{"formula": "5-layer stack of WS2 in AbA BcB CaC AbA BaB stacking", "case": "atomic planes listed from the bottom, A/B/C for anions and a/b/c for cations", "xc": "rev-vdW-DF2 with spin-orbit coupling", "remark": "not checked against measurements", "conduction band edge at a fraction 0.53 of the path from Γ to K with respect to the vacuum level above the slab [eV]": -4.484, "layer 1 contribution to the CBM (layers counted from the bottom) [%]": 33, "layer 2 contribution to the CBM (layers counted from the bottom) [%]": 39, "layer 3 contribution to the CBM (layers counted from the bottom) [%]": 20, "layer 4 contribution to the CBM (layers counted from the bottom) [%]": 6, "layer 5 contribution to the CBM (layers counted from the bottom) [%]": 1}
{"formula": "5-layer stack of WSe2 in AbA BcB CaC AcA CbC stacking", "case": "atomic planes listed from the bottom, A/B/C for anions and a/b/c for cations", "xc": "r²SCAN+rVV10", "remark": "not checked against measurements", "conduction band edge at a fraction 0.53 of the path from Γ to K with respect to the vacuum level above the slab [eV]": -3.892, "layer 1 contribution to the CBM (layers counted from the bottom) [%]": 18, "layer 2 contribution to the CBM (layers counted from the bottom) [%]": 31, "layer 3 contribution to the CBM (layers counted from the bottom) [%]": 29, "layer 4 contribution to the CBM (layers counted from the bottom) [%]": 18, "layer 5 contribution to the CBM (layers counted from the bottom) [%]": 4}